DFT results

With LDA, we obtain for CeFeGe2 [Cmcm, orthorhombic] (remark: doubtful: the average over energy may be far from the value at the Fermi level itself, and can even change the other way) a density of states within about 0.2 eV of the Fermi level of 1.273 states/eV per atom. Calculations on Hf2NbSe6 [C2/m, monoclinic] (cell parameters taken from Hf2VSe6) with HSE06+D3(BJ) yield a density of states within about 0.2 eV of the Fermi level of 0.236 states/eV per atom. With r2SCAN, we obtain for TaNbN [Cm] (+1.5% biaxial strain in the (001) plane, other dimensions held) a density of states within about 0.2 eV of the Fermi level of 0.350 states/eV per atom and a mean in-plane stress, positive in tension of 9.088 GPa. Calculations on Al2Zr [P6222, hexagonal] with r2SCAN+SOC yield a density of states within about 0.2 eV of the Fermi level of 1.000 states/eV per atom. With optB86b-vdW, we obtain for an ultrathin sheet of PtSe2Te2W a density of states within about 0.2 eV of the Fermi level of 0.462 states/eV per atom. With LDA, we obtain for CIn2NY6 [P4/mmm, tetragonal] a density of states within about 0.2 eV of the Fermi level of 0.339 states/eV per atom. With r2SCAN, we obtain for IrMo3 [Pm-3n, cubic] a density of states within about 0.2 eV of the Fermi level of 1.136 states/eV per atom. With OFR2, we obtain for WNi4 [I4/m] (-3% biaxial strain in the (110) plane) a density of states within about 0.2 eV of the Fermi level of 0.852 states/eV per atom. Calculations on Ca2HfNbSe6 [P4/mmm, tetragonal] (cell parameters taken from Sr2HfNbSe6) with r2SCAN yield a density of states within about 0.2 eV of the Fermi level of 0.318 states/eV per atom. Calculations on Ca2CuO3 [Immm, orthorhombic] with vdW-DF2 yield a density of states within about 0.2 eV of the Fermi level of 0.120 states/eV per atom. Calculations on N3Y2Zr [P-3m1, trigonal] with HSE06 yield a density of states within about 0.2 eV of the Fermi level of 0.154 states/eV per atom. With OFR2, we obtain for Fe5Si [P-62m, hexagonal] (+1% biaxial strain parallel to (0001), zero out-of-plane strain) a density of states within about 0.2 eV of the Fermi level of 1.365 states/eV per atom, a spin polarisation near the Fermi level of 17.14 % and a largest spin moment on one atom of 1.563 μB. Calculations on NiAs-type NbS (ε = +3% along [1-100], all other strain components zero) with PBEsol yield a density of states within about 0.2 eV of the Fermi level of 0.665 states/eV per atom, a mean Fermi velocity of 5.173 10⁵ m/s, an energy relative to the unstrained cell of 10.61 meV/atom and a uniaxial stress, positive in tension of 7.434 GPa. With N12, we obtain for AgAu2Pb [Cmc21, orthorhombic] (remark: doubtful) a density of states within about 0.2 eV of the Fermi level of 0.365 states/eV per atom. With r2SCAN+rVV10, we obtain for CaCo4Mg [F-43m, cubic] (ε_[001] = +0.75%, uniaxial) a density of states within about 0.2 eV of the Fermi level of 0.768 states/eV per atom, a spin polarisation near the Fermi level of -71.87 % and a largest spin moment on one atom of 1.713 μB. Calculations on 1T-NbSe2 [P-3m1, trigonal] ([0001]–[11-20] shear strain: +1.5%) with GFN1-xTB (tight binding) yield a density of states within about 0.2 eV of the Fermi level of 1.211 states/eV per atom, a mean Fermi velocity of 2.051 10⁵ m/s, an energy relative to the unstrained cell of 0.518 meV/atom and a shear stress of 0.622 GPa. Calculations on Br5ClCrCs2 [I4mm, tetragonal] with AM05 yield a density of states within about 0.2 eV of the Fermi level of 0.979 states/eV per atom, a spin polarisation near the Fermi level of 74.72 % and a largest spin moment on one atom of 2.435 μB. Calculations on CoSiV [P-62m, hexagonal] with OFR2 yield a density of states within about 0.2 eV of the Fermi level of 0.852 states/eV per atom, a spin polarisation near the Fermi level of 19.76 % and a largest spin moment on one atom of 0.585 μB. Calculations on cubic CaNbO3 with PBEsol+SOC yield a density of states within about 0.2 eV of the Fermi level of 0.238 states/eV per atom. Calculations on Al2FeOTi4 [P-3m1, trigonal] with PBEsol yield a density of states within about 0.2 eV of the Fermi level of 0.672 states/eV per atom, a largest spin moment on one atom of 0.196 μB and a spin polarisation near the Fermi level of -2.43 %. Calculations on Co2Mg3Y2 [Cmmm, orthorhombic] with LDA yield a density of states within about 0.2 eV of the Fermi level of 0.814 states/eV per atom. With rev-vdW-DF2, we obtain for Te2Zr [P63mc, hexagonal] (ε_[11-20] = +3.6%, uniaxial) a density of states within about 0.2 eV of the Fermi level of 0.333 states/eV per atom, an energy relative to the unstrained cell of 6.988 meV/atom and a uniaxial stress, positive in tension of 2.088 GPa. Calculations on Co4NiRu [Amm2, orthorhombic] with MVS yield a density of states within about 0.2 eV of the Fermi level of 0.897 states/eV per atom, a spin polarisation near the Fermi level of -45.62 % and a largest spin moment on one atom of 1.925 μB. With rev-vdW-DF2, we obtain for MoPtS6Sn [P3m1, trigonal] (cell parameters taken from PtSnMoSe6) a density of states within about 0.2 eV of the Fermi level of 0.352 states/eV per atom.